LiHg3 (P63/mmc), Mg_Li center, +1.2% biaxial strain in the (0001) plane, 1/6 doping / DFT-r2SCAN / density of states within about 0.4 eV of the Fermi level 0.268 states/eV per atom